Calculated properties

When BeSi4O9 (C2) is calculated with a search for surface states (r2SCAN) (remark: may differ on a face or cut of like energy), the computed surface bandgap Eg is 5.73 eV.
We ran a search for surface states (r2SCAN) on chernovite (yttrium orthoarsenate) (face: (1 0 0), atoms: as cut) and found that its computed surface bandgap Eg is 4.15 eV.
We ran a search for surface states (r2SCAN) on ZnAl2SiN4 (Pc) and found that its computed surface bandgap Eg is 2.83 eV.
We ran a search for surface states (r2SCAN+rVV10) on CdBeTe2 (Pna21) (remark: may differ on a face or cut of like energy) and found that its computed surface bandgap Eg is 2.31 eV.
We ran a search for surface states (r2SCAN) on BaMg3Ga2Ge2O10Cl2 (P-1) and found that its computed surface bandgap Eg is 4.44 eV.
When Ba2(SO4)2·H2O (P31) (face: (1 1 0)) is calculated with a search for surface states (r2SCAN) (remark: may differ on a face or cut of like energy), the computed surface bandgap Eg is 5.63 eV.